* aqueous cleavage of the Si-C bond of Si(OH)3-C≡CH (a cluster model of a low-k film, as made or after a plasma) by water, +3 explicit H2O, pure H2O, associative: ωB97M-V/C-PCM//B3LYP-D4 (remark: this method missed its lab check) Gibbs energy barrier at 25 °C (largest rise from the reactants or any minimum reached first) 115.9 kJ/mol, log10 of the Eyring rate per bond in s⁻¹ (25 °C, in pure water) -7.5
* aqueous oxidation of the Si-H bond of Si(OSiH3)3-H (a cluster model of silicon's native oxide) by H2O2, 1 M etchant, +3 explicit H2O, multi-step oxidation: r²SCAN-D4/SMD//B3LYP-D4 (remark: this method missed its lab check) Gibbs energy barrier at 25 °C (largest rise from the reactants or any minimum reached first) 69.0 kJ/mol, log10 of the Eyring rate per bond in s⁻¹ (25 °C, 1 mol/L of etchant) 0.7
* aqueous cleavage of the Si-O bond of Si(OH)-O at a corner of the cage Si4O6, whose other corners bear H (a cluster model of SiO2) by water, +3 explicit H2O, pure H2O, associative: PBE0-D3(BJ)/SMD//B3LYP-D4 (remark: this method missed its lab check) Gibbs energy barrier at 25 °C (largest rise from the reactants or any minimum reached first) 58.3 kJ/mol, log10 of the Eyring rate per bond in s⁻¹ (25 °C, in pure water) 2.6
* Si(NHSiH3)(OH)2-NHSiH3 + H2O reaction in aqueous solution (Si–N cleavage, silicon nitride cluster model), neat H₂O, 3 added explicit H₂O, associative route other than the lowest-lying one located: ωB97M-V/C-PCM//B3LYP-D4 (remark: this method missed its lab check; ωB97M-V's Si-N barriers are far below those from measured etch rates) Gibbs energy barrier at 25 °C (largest rise from the reactants or any minimum reached first) 106.0 kJ/mol
* aqueous cleavage of the Al-O bond of [Al(H2O)5-OH2]³⁺ by water, water exchange in pure water, 3 additional explicit water molecules: DLPNO-CCSD(T)/CBS//B3LYP-D4 plus ωB97M-V/SMD solvation (remark: this method missed its lab check; continuum solvation is poor at so high a charge; ωB97M-V's barriers on metals are below measured ones) Gibbs energy barrier at 25 °C (largest rise from the reactants or any minimum reached first) 57.4 kJ/mol, log10 of the Eyring rate per bond in s⁻¹ (25 °C, in pure water) 2.7
* aqueous cleavage of the Ga-N bond of Ga(OH)2(H2O)-NHGa(OH)2(H2O) (a cluster model of GaN) by H2O2 (keeping its O-O bond), 3 additional explicit H₂O, etchant at 1 mol L⁻¹, path starting with binding of the new group at the metal center: r²SCAN-D4/SMD//B3LYP-D4 (remark: this method missed its lab check; the metal has fewer neighbors than in many solids, so may react far more easily than its film; the metal may hold too few waters; ωB97M-V's barriers on metals are below measured ones; forms with a further bridge, which can be much lower, were left out) Gibbs energy barrier at 25 °C (largest rise from the reactants or any minimum reached first) 69.0 kJ/mol, log10 of the Eyring rate per bond in s⁻¹ (25 °C, 1 mol/L of etchant) 0.7
* the aqueous cleavage of the In-N bond of In(OH)2(H2O)-NH2 (a cluster model of InN) by HBr, 3 further explicit waters, etchant at 1 mol/L, its parts already together, a path on which the metal first binds the new group: LC-ωPBE-D3(BJ)/SMD//B3LYP-D4 (remark: this method missed its lab check; the metal has fewer neighbors than in many solids, so may react far more easily than its film; the metal may hold too few waters; ωB97M-V's barriers on metals are below measured ones) Gibbs energy barrier at 25 °C (largest rise from the reactants or any minimum reached first) 43.8 kJ/mol, log10 of the Eyring rate per bond in s⁻¹ (25 °C, 1 mol/L of preassociated etchant) 5.1
* Si–Si bond oxidation by H2O2 in the presence of NH3 in water (SiH2(SiH3)-SiH3 cluster model of Si), microsolvated by 3 additional waters, 1 M etchant with its components preassociated, oxidation via a stepwise route: DLPNO-CCSD(T)/CBS//B3LYP-D4 plus ωB97M-V/SMD solvation (remark: this method missed its lab check) Gibbs energy barrier at 25 °C (largest rise from the reactants or any minimum reached first) 85.4 kJ/mol, log10 of the Eyring rate per bond in s⁻¹ (25 °C, 1 mol/L of preassociated etchant) -2.2